DFT results

Crystal & Case & Functional & Remark & Calculated mean Bi p-like gap-state energy above the VB edge [eV] & Calculated lower bound of the Bi p defect band in the gap, referenced to the VB edge [eV] & Calculated upper edge of the Bi p gap level relative to the VBM [eV] & Occupied fraction of the Bi p-like level inside the energy gap [%] & Share on Bi of the Bi p level in the gap [%] \\
\hline
GaN (space group P6_3mc) doped with 6.1×10²⁰ cm⁻³ of Bi replacing 1.39% of the N atoms & neutral dopants in a periodic supercell, undoped r2SCAN lattice parameters, without SOC & TASK on r2SCAN geometries & not checked against measurements & 1.00 & 0.90 & 1.11 & 100 & 34 \\